DFT results

Q: What does GGA-PBEsol give for the (001) surface plane of monoclinic Ag<sub>4</sub>Pt<sub>7</sub> (C2/m, monoclinic) (20.1 Å film)?
A: The density of electronic states g(E) within roughly 0.2 eV on either side of the Fermi level is 0.853 states/eV per atom.

Task: estimate the HSE result for tetragonal ScBaAs (P4/nmm, tetragonal) (remark: doubtful: it includes the strain energy of another functional's geometry).
Answer: ΔE<sub>f</sub> -1.07 eV atom⁻¹

Q: What does PET-OMat-S (machine-learned potential) give for Sr2MgAu (P4/mmm)?
A: The second-order elastic constant C<sub>44</sub> is 16.51 GPa, the ν (Hill average) is 0.311, the longitudinal sound velocity v<sub>l</sub> (polycrystalline) is 2.827 km/s, the v<sub>t</sub> (polycrystal) is 1.482 km/s and the elastic-constant Debye temperature T<sub>D</sub> is 154.8 K.

Q: What does HSE give for Cs2Au2SnS4 (C2/c)?
A: The lattice parameter a is 6.210 Å, the lattice parameter b is 25.63 Å and the c-axis lattice parameter is 7.998 Å.

Q: What does WC give for the (010) surface of W4Ni3 (Cm) (6.6 Å film) (remark: doubtful: the cell's symmetry or starting geometry may have kept it from a lower structure)?
A: The density of electronic states g(E) within roughly 0.2 eV on either side of the Fermi level is 1.170 states/eV per atom.

Q: What does HSE give for a neutral vacant O site (site 1 of 4) in orthorhombic Ti<sub>2</sub>PbCaO<sub>6</sub> (Amm2, orthorhombic) (30-atom cell, from the pure elements)?
A: The energy of formation is 5.87 eV.

Task: estimate the r²SCAN result for the (100) surface plane of tetragonal Hg<sub>4</sub>CdTe<sub>5</sub> (I-4m2, tetragonal) (4.6 Å film).
Answer: valence band maximum below the vacuum level 5.29 eV

Task: estimate the r²SCAN result for a neutral O vacancy (2-fold site) in Cs3NaMo2O8 (P-3m1) (28-atom cell, from the pure elements).
Answer: energy of formation 5.06 eV

Q: What does GGA-PBEsol give for triclinic PdCo<sub>9</sub>B<sub>4</sub>P<sub>2</sub> (P1, triclinic) (close pair)?
A: The density of electronic states g(E) within roughly 0.4 eV on either side of the Fermi level is 0.919 states/eV per atom, the spin polarisation of the electronic states near the Fermi level is -18.22 %, the net spin magnetisation per cell is 5.242 μ_B, the max. atomic spin moment m<sub>s</sub> is 0.551 μ_B and the defect–defect interaction energy (negative if attractive) is -0.608 eV.

Task: estimate the HSE result for the (010) surface plane of monoclinic Zn<sub>3</sub>HgTe<sub>4</sub> (Cm, monoclinic) (4.4 Å film).
Answer: mean distance to the closest neighbouring atom 2.605 Å, distance between the top and bottom atomic planes of the slab 2.768 Å and minimum distance between any two atoms 2.578 Å

Q: What does r²SCAN give for a Fe atom occupying an Al lattice site in L21 AlCo<sub>2</sub>Mn (1 in 8)?
A: The lattice parameter a is 5.662 Å, the mean distance between the dopant and its 8 nearest neighbours is 2.414 Å and the volumetric strain based on volume per atom is 0.036 %.

Task: estimate the MACE-MPA-0 (machine-learned potential) result for Cu6InSn (P-6m2).
Answer: G<sub>VRH</sub> 34.37 GPa, polycrystalline Young's modulus (Hill) 93.02 GPa, second-order elastic constant C<sub>11</sub> 140.9 GPa, second-order elastic constant C<sub>12</sub> 84.27 GPa, second-order elastic constant C<sub>13</sub> 82.88 GPa and second-order elastic constant C<sub>33</sub> 172.2 GPa

Q: What does r2SCAN+D3(BJ) give for trigonal Pd<sub>4</sub>SeS<sub>7</sub> (P3m1, trigonal)?
A: The density of electronic states g(E) within roughly 0.4 eV on either side of the Fermi level is 0.306 states/eV per atom and the excess enthalpy over a mechanical mixture of P-3m1 PdSe<sub>2</sub> and P-3m1 PdS<sub>2</sub> is 2.187 meV/atom.

Q: What does r²SCAN give for orthorhombic AuSr<sub>2</sub> (Pnnm, orthorhombic)?
A: The density of electronic states g(E) within roughly 0.4 eV on either side of the Fermi level is 0.646 states/eV per atom.

Q: What does revTPSS give for a Zr atom occupying a Cr lattice site (12-fold site) in cubic Cr<sub>23</sub>C<sub>6</sub> (Fm-3m, cubic) (1 in 23) (remark: doubtful: it includes the strain energy of another functional's geometry)?
A: The ΔE<sub>sub</sub> is 0.73 eV.

Q: What does rVV10 give for UCr6P4 (P-6m2, #187)?
A: The density of electronic states g(E) within roughly 0.4 eV on either side of the Fermi level is 1.222 states/eV per atom.

Q: What does r2SCAN+rVV10 give for a neutral Ni vacancy in La2NiZnO6 (C2/m) (40-atom cell) (remark: doubtful: the moment doesn't fit the electron count, so bands are partly filled on this k-mesh)?
A: The net spin magnetisation per cell is 3.871 μ_B and the max. atomic spin moment m<sub>s</sub> is 0.466 μ_B.

Q: What does GGA-PBEsol give for the (001) surface plane of tetragonal V<sub>3</sub>Ti (P4/nmm, tetragonal) (12.5 Å film)?
A: The γ<sub>surf</sub> is 1.52 J/m².

Q: What does GGA-PBEsol give for a neutral vacant W site (site 1 of 2) in orthorhombic RhIr<sub>2</sub>W (Amm2, orthorhombic) (32-atom cell, from the pure elements)?
A: The energy of formation is 3.10 eV.

Task: estimate the GGA-PBEsol result for tetragonal PtRu (P4/mmm, tetragonal).
Answer: cell volume per atom 14.1 Å^3/atom

Task: estimate the r2SCAN+SOC result for the (11-20) surface plane of hexagonal ZnCuAs (P6<sub>3</sub>mc, hexagonal) (6.2 Å film).
Answer: density of electronic states g(E) within roughly 0.4 eV on either side of the Fermi level 0.157 states/eV per atom

Task: estimate the HSE result for the (010) surface plane of orthorhombic Ni<sub>5</sub>Ru (Pmmn, orthorhombic) (7.5 Å film).
Answer: computed band-gap energy 0.00 eV

Q: What does PBEsol+D3 give for the (11-20) surface plane of hexagonal CsPo (P6<sub>3</sub>/mmc, hexagonal) (6.2 Å film)?
A: The γ<sub>surf</sub> is 0.29 J/m².

Task: estimate the r2SCAN+SOC result for hexagonal Ga<sub>2</sub>Rh<sub>3</sub>Ca (P6/mmm, hexagonal).
Answer: density of electronic states g(E) within roughly 0.4 eV on either side of the Fermi level 0.548 states/eV per atom